DFT-PBE predicts that the (010) surface of AlScN<sub>2</sub> in Pmmn (4.4 Å slab) (remark: doubtful: it includes the strain energy of another functional's geometry) has a surface energy of 0.93 J/m².